DFT results

According to r2SCAN, the Ag2Cu2TeO6(1 1 0) surface (C2/m, monoclinic) (Cu-terminated, with 2 O beneath) has a surface energy per unit area of 0.5 J m-2.

According to r²SCAN+U, the mullite-type LaMn2O5(0 1 0) surface (terminated by 2 O, with La beneath) has a surface energy per unit area of 1.8 J m-2.

At the r2SCAN level, the LaCoSi3(1 0 0) surface (I4mm, tetragonal) (LaCoSi3-terminated, with LaCoSi3 beneath) shows a surface energy per unit area of 1.3 J m-2.

According to r2SCAN, the Sm2SCl4(1 0 0) surface (C2/c, monoclinic) (Cl-terminated, with Sm beneath) has a surface energy per unit area of 0.2 J m-2.

At the r²SCAN+rVV10 level, the VTe2(0 0 1) surface (C2/m, monoclinic) (Te-terminated, with V beneath) shows a surface energy per unit area of 0.2 J m-2.

At the r2SCAN level, the B2 PrCd(1 1 0) surface (PrCd-terminated, with PrCd beneath) shows a surface energy per unit area of 0.9 J m-2.

At the r2SCAN level, the C15 UMn2(1 0 0) surface (terminated by half a plane of U, with 2 Mn beneath) shows a surface energy per unit area of 1.8 J m-2.

At the r2SCAN level, the scheelite-type NaReO4(1 0 1) surface (O-terminated, with O, Re and O beneath) shows a surface energy per unit area of 0.3 J m-2.

According to r²SCAN+U, the BaNi(SO4)2(1 0 0) surface (C2/m, monoclinic) (O-terminated, with O beneath) has a surface energy per unit area of 0.5 J m-2.

At the r2SCAN level, the Sr3Au4Sn4(1 1 4) surface (Immm, orthorhombic) (Au-terminated, with Au and Sn beneath) shows a surface energy per unit area of 0.5 J m-2.

At the r2SCAN level, the TiSnO4(1 0 0) surface (I41md, tetragonal) (O-terminated, with TiSnO2 beneath) shows a surface energy per unit area of 0.9 J m-2.

According to r2SCAN, the Au2Be(0 0 1) surface (I4/mmm, tetragonal) (Au-terminated, with Be beneath) has a surface energy per unit area of 0.8 J m-2.

According to r2SCAN, the YbIrIn5(0 0 1) surface (P4/mmm, tetragonal) (terminated by half a plane of Ir, with 2 In beneath) has a surface energy per unit area of 1.1 J m-2.

At the r2SCAN level, the SmMnSi(0 0 1) surface (P4/nmm, tetragonal) (Sm-terminated, with Si beneath) shows a surface energy per unit area of 0.9 J m-2.

At the r2SCAN level, the Sc2Pt(1 0 1) surface (Pnma, orthorhombic) (Pt-terminated, with Sc beneath) shows a surface energy per unit area of 1.5 J m-2.

According to r2SCAN, the K3Ho(PO4)2(1 0 0) surface (P21/m, monoclinic) (terminated by half a plane of K, with O beneath) has a surface energy per unit area of 0.4 J m-2.

According to r2SCAN, the YAu2Si2(0 0 1) surface (I4/mmm, tetragonal) (terminated by half a plane of Au, with Si beneath) has a surface energy per unit area of 1.0 J m-2.

According to r2SCAN, the (001) surface of BaMg2Si2 (I4/mmm) (ending in half a plane of Ba over Si) has a surface energy per unit area of 0.8 J m-2.

According to r²SCAN+rVV10, the NbTe4(1 1 0) surface (P4/ncc, tetragonal) (terminated by 2 Te, with Te beneath) has a surface energy per unit area of 0.3 J m-2.

At the r2SCAN level, the G-phase Nb6Co16Si7(1 0 0) surface (terminated by half a plane of Si, with Nb beneath) shows a surface energy per unit area of 3.0 J m-2.

At the r2SCAN level, the TiRuO4(0 1 0) surface (Cmmm, orthorhombic) (O-terminated, with TiRuO2 beneath) shows a surface energy per unit area of 0.9 J m-2.

According to r2SCAN, the (100) surface of monoclinic AlNbO4 (C2/m) (ending in O over Nb) has a surface energy per unit area of 1.3 J m-2.

At the r2SCAN level, the (401) surface of V2W5 (C2/m) (ending in V2W5 over V2W5) shows a surface energy per unit area of 3.4 J m-2.

According to r²SCAN+rVV10, the (110) surface of rock-salt SnSe (Fm-3m) (ending in half a plane of SnSe over SnSe) has a surface energy per unit area of 0.3 J m-2.